DFT results

When H at the Σ13 (510)[001] symmetric tilt grain boundary in bcc Mo (solute coverage of one atom per 0.76 nm²) is calculated with r2SCAN meta-GGA (remark: only its sign was checked against measurements), the Δ(2γ_int) per solute atom in the Rice-Wang model, solute at its most stable site on either fracture surface (negative = embrittling) is -0.42 eV and the change in work of separation per unit area (solute at its most stable site on either fracture surface) is -0.09 J/m^2. We ran RPBE on H at the Rh(111)/β-Si3N4(0001) coincidence interface (areal solute density 1/1.56 nm⁻², commensurate 25:3 surface cells, θ = 30°, ε(Si3N4) = 2%, 2%) (remark: the same calculation in r2SCAN missed its lab check; an idealized interface, with no sites tried inside the Si3N4) and found that its solute-induced change in the work of separation per solute atom in the Rice-Wang model, solute on the Rh side after fracture (negative = embrittling) is 0.01 eV. We ran DFT (PBEsol) on carbon incorporated interstitially at the coincidence phase boundary between (001)-oriented TiSi2 in the C54 structure and Ti-terminated, (111)-oriented TiN (one solute atom per 1.38 nm², matched at 7:19 surface cells, rotated by 4.2°, TiN strained by -3.1% and -3.6%, with a the shortest axis and c the longest) (remark: the same calculation in r2SCAN missed its lab check; an idealized interface, with no sites tried inside the TiN; the host has moments that may be an artifact; the interface was relaxed in a higher electronic state; the conductor would break within itself first) and found that its Rice-Wang ΔW_sep per solute, solute retained on the cleaved TiSi2 surface (< 0 embrittling) is 0.15 eV. We ran r2SCAN meta-GGA on Al at the Σ27 (115)[1-10] symmetric tilt grain boundary in fcc Cu (one solute atom per 1.00 nm²) (remark: only its sign was checked against measurements) and found that its Δ(2γ_int) per solute atom in the Rice-Wang model, solute at its most stable site on either fracture surface (negative = embrittling) is -0.06 eV and its change in work of separation per unit area (solute at its most stable site on either fracture surface) is -0.01 J/m^2. We ran r2SCAN meta-GGA on Al substituting for Co at the coincidence interface of Si-terminated CoSi2(111) with Ti(0001) (solute coverage 1 atom per 0.86 nm², 7:12 coincidence cell, 10.9° rotation, Ti strained -2.2% and -2.2%) (remark: this method missed its lab check; an idealized interface, with no sites tried inside the Ti; the partner has distorted; the fracture surfaces are metastable; the host has moments that may be an artifact; the interface was relaxed in a higher electronic state; the conductor would break within itself first) and found that its Rice-Wang ΔW_sep per solute, solute retained on the cleaved CoSi2 surface (< 0 embrittling) is -1.32 eV and its shift in the work of separation per unit interface area due to segregation, for cleavage leaving the solute on CoSi2 is -0.25 J/m^2. We ran r2SCAN meta-GGA on interstitial B at the Σ3 (112)[1-10] symmetric tilt grain boundary in fluorite CoSi2 (solute coverage of one atom per 1.04 nm²) (remark: not checked against measurements; the fracture surfaces are metastable) and found that its Rice-Wang embrittlement energy per solute atom, signed negative for embrittlers and positive for cohesion enhancers, solute not redistributed after cleavage is -0.56 eV, its Δ(2γ_int), solute left at its as-cleaved site is -0.09 J/m^2 and its EFS^seg (interstitial site in bulk CoSi2, solute unmoved by the cleavage, negative = binding) is -2.06 eV. We ran DFT (PBEsol) on S on the Ni site at the (011) twin boundary in MnP-type NiSi (solute coverage of one atom per 0.66 nm²) (remark: not checked against measurements) and found that its Rice-Wang embrittlement energy per solute atom, signed negative for embrittlers and positive for cohesion enhancers, solute not redistributed after cleavage is -1.82 eV. When Sn at the coincidence interface of Cu(111) with Ta-terminated rock-salt TaN(111) (one solute atom per 0.72 nm², matched at 13:9 surface cells, rotated by 13.9°, TaN strained by -2.3% and -2.3%) is calculated with DFT (PBEsol) (remark: the same calculation in r2SCAN missed its lab check; an idealized interface, with no sites tried inside the TaN; the partner has distorted; the conductor would break within itself first), the solute-induced change in the work of separation per solute atom in the Rice-Wang model, solute on the Cu side after fracture (negative = embrittling) is -1.09 eV. We ran RPBE on B substituting for Si at the coincidence interface of B20 CoSi(001) with Ta-terminated WC-type TaN(0001) (areal solute density 1/1.54 nm⁻², commensurate 8:21 surface cells, θ = 0°, ε(TaN) = -0.5%, -1.5%) (remark: the same calculation in r2SCAN missed its lab check; an idealized interface, with no sites tried inside the TaN; the interface was relaxed in a higher electronic state; the host has moments that may be an artifact; the conductor would break within itself first) and found that its Rice-Wang ΔW_sep per solute, solute retained on the cleaved CoSi surface (< 0 embrittling) is 1.06 eV. We ran RPBE on H at the hcp Ru Σ13 (31-40)[0001] symmetric tilt boundary (solute coverage of one atom per 0.83 nm²) (remark: only its sign in r2SCAN was checked against measurements; the host has moments that may be an artifact) and found that its Δ(2γ_int) per solute atom in the Rice-Wang model, solute at its most stable site on either fracture surface (negative = embrittling) is -0.72 eV. When Sb on the Si site at the Σ11 (113)[1-10] symmetric tilt grain boundary in fluorite NiSi2 (solute coverage of one atom per 0.72 nm²) is calculated with r2SCAN meta-GGA (remark: not checked against measurements), the Rice-Wang embrittlement energy per solute atom, signed negative for embrittlers and positive for cohesion enhancers, solute not redistributed after cleavage is -0.74 eV, the Δ(2γ_int), solute left at its as-cleaved site is -0.16 J/m^2 and the energy to transfer the solute from a substitutional site in bulk NiSi2 to the free-surface site where cleavage leaves it is -2.44 eV. When B at the Rh(111)/TiN(111) coincidence interface with N-terminated TiN (areal solute density 1/1.00 nm⁻², commensurate 16:13 surface cells, θ = 13.9°, ε(TiN) = -0.4%, -0.4%) is calculated with r2SCAN meta-GGA (remark: this method missed its lab check; an idealized interface, with no sites tried inside the TiN; the host has moments that may be an artifact), the solute-induced change in the work of separation per solute atom in the Rice-Wang model, solute on the Rh side after fracture (negative = embrittling) is -0.18 eV and the segregation-induced change in ideal work of fracture per unit area, solute ending up on the Rh fracture surface is -0.03 J/m^2. We ran DFT (PBEsol) on Si_Al at the Σ5 (310)[001] STGB of CsCl-type NiAl (solute coverage of one atom per 0.78 nm²) (remark: not checked against measurements) and found that its Δ(2γ_int) per solute atom in the Rice-Wang model, solute at its most stable site on either fracture surface (negative = embrittling) is -0.26 eV. When Mg solute at the Cu(111)∥BLG coincidence-lattice interface (0.66 nm² per solute atom, 12:13 coincidence of surface unit cells, 16.1° in-plane rotation, strain in graphene of -1.5% and -1.5%) is calculated with rev-vdW-DF2 (remark: the same calculation in r2SCAN missed its lab check; an idealized interface, with no sites tried inside the graphene), the solute-induced change in the work of separation per solute atom in the Rice-Wang model, solute on the Cu side after fracture (negative = embrittling) is -0.07 eV. When C at the Mo(110)/bcc Ta(110) coincidence interface (solute coverage 1 atom per 0.63 nm², 9:8 coincidence cell, 19.5° rotation, Ta strained 1.1% and 1.1%) is calculated with DFT (PBEsol) (remark: the same calculation in r2SCAN missed its lab check; an idealized interface, with no sites tried inside the Ta; an atom of the conductor has entered the other material), the solute-induced change in the work of separation per solute atom in the Rice-Wang model, solute on the Ta side after fracture (negative = embrittling) is -1.38 eV. When P occupying Al sites at the coincidence-lattice interface of RuAl(110) against Ti-terminated TiN(111) (areal solute density 1/1.64 nm⁻², commensurate 13:21 surface cells, θ = 11.3°, ε(TiN) = 1.7%, -1.2%) is calculated with RPBE (remark: the same calculation in r2SCAN missed its lab check; an idealized interface, with no sites tried inside the TiN; the conductor would break within itself first), the Rice-Wang ΔW_sep per solute, solute retained on the cleaved RuAl surface (< 0 embrittling) is 0.03 eV. When Al3Sc(111)/WC-type TaN(0001) CSL heterointerface (N-terminated TaN) with interstitial C (areal solute density 1/0.87 nm⁻², commensurate 1:4 surface cells, θ = 0°, ε(TaN) = -1.6%, -1.6%) is calculated with RPBE (remark: the same calculation in r2SCAN missed its lab check; an idealized interface, with no sites tried inside the TaN; the conductor would break within itself first; the fracture surfaces are metastable), the Rice-Wang ΔW_sep per solute, solute retained on the cleaved Al3Sc surface (< 0 embrittling) is -0.81 eV. We ran RPBE on theta-phase CuAl2, (101)[010] symmetric tilt GB, Cl on Cu site (solute coverage of one atom per 0.92 nm²) (remark: not checked against measurements; a lower structure of the clean boundary exists) and found that its Δ(2γ_int) per solute atom in the Rice-Wang model, solute at its most stable site on either fracture surface (negative = embrittling) is -2.73 eV. We ran RPBE on Ag at the Σ11 (113)[1-10] symmetric tilt grain boundary of fcc Rh (solute coverage of one atom per 0.84 nm²) (remark: only its sign in r2SCAN was checked against measurements) and found that its Rice-Wang embrittlement energy per solute atom, signed negative for embrittlers and positive for cohesion enhancers, solute not redistributed after cleavage is -1.03 eV. We ran RPBE+D4 on Cl substituting for Co at the coincidence interface of B20 CoSi(001) with two sheets of graphene (0.77 nm² per solute atom, 4:15 coincidence of surface unit cells, 15° in-plane rotation, strain in graphene of 0.8% and -3%) (remark: the same calculation in r2SCAN missed its lab check; an idealized interface, with no sites tried inside the graphene; the interface was relaxed in a higher electronic state; the host has moments that may be an artifact) and found that its Rice-Wang ΔW_sep per solute, solute retained on the cleaved CoSi surface (< 0 embrittling) is -1.69 eV. When interstitial H at the coincidence interface of tetragonal MoSi2(110) with two sheets of graphene (0.71 nm² per solute atom, 4:13 coincidence of surface unit cells, 13.9° in-plane rotation, strain in graphene of 2.1% and 1.8%) is calculated with RPBE+D4 (remark: the same calculation in r2SCAN missed its lab check; an idealized interface, with no sites tried inside the graphene), the Rice-Wang ΔW_sep per solute, solute retained on the cleaved MoSi2 surface (< 0 embrittling) is -0.34 eV. When Cl at the coincidence interface of Rh(111) with Ti(0001) (one solute atom per 1.00 nm², matched at 16:13 surface cells, rotated by 13.9°, Ti strained by 1.6% and 1.6%) is calculated with r2SCAN meta-GGA (remark: this method missed its lab check; an idealized interface, with no sites tried inside the Ti; a lower, rearranged form isn't counted; the conductor would break within itself first), the solute-induced change in the work of separation per solute atom in the Rice-Wang model, solute on the Ti side after fracture (negative = embrittling) is -5.71 eV and the segregation-induced change in ideal work of fracture per unit area, solute ending up on the Ti fracture surface is -0.91 J/m^2. When B at the coincidence-site interface formed by Ru(0001) and WC-structure TaN(0001) with Ta termination (areal solute density 1/1.01 nm⁻², commensurate 16:13 surface cells, θ = 13.9°, ε(TaN) = 2.2%, 2.2%) is calculated with r2SCAN meta-GGA (remark: this method missed its lab check; an idealized interface, with no sites tried inside the TaN; the host has moments that may be an artifact; the conductor would break within itself first), the solute-induced change in the work of separation per solute atom in the Rice-Wang model, solute on the Ru side after fracture (negative = embrittling) is 0.52 eV and the segregation-induced change in ideal work of fracture per unit area, solute ending up on the Ru fracture surface is 0.08 J/m^2. We ran RPBE on Pt at the coincidence interface of Cu(111) with Ru(0001) (one solute atom per 0.72 nm², matched at 13:12 surface cells, rotated by 16.1°, Ru strained by -2.7% and -2.7%) (remark: the same calculation in r2SCAN missed its lab check; an idealized interface, with no sites tried inside the Ru; the conductor would break within itself first) and found that its solute-induced change in the work of separation per solute atom in the Rice-Wang model, solute on the Ru side after fracture (negative = embrittling) is 0.83 eV.